r²SCAN gives Ge_Ga in ZnGa2SiAs4 (I-42m, No. 121) (1 in every 10 substituted) a unit-cell edge length a of 5.653 Å, a c of 11.16 Å, a doped-site bond distance d_avg, averaged over the 4 nearest neighbours of 2.506 Å and a ΔV_atom/V_atom of 0.888 %.

r²SCAN gives Sc5GaTe4 (I4/m, No. 87) a density of states within about 0.2 eV of the Fermi energy of 0.491 states/eV per atom.

GGA-PBEsol predicts that YSc3Sb3Te (Amm2, No. 38) has a ΔH_f of -1.1 eV/atom.

PET-MAD-S 1.6 (machine-learned potential) gives Rh5Zn4Si (P4/mmm, No. 123) a ΔH_f of -0.6 eV/atom.